When the (010) surface of In2Sb2SeTe5 (Cm) (8.5 Å film) is calculated with PBE, the surface formation energy is 0.1 J m-2.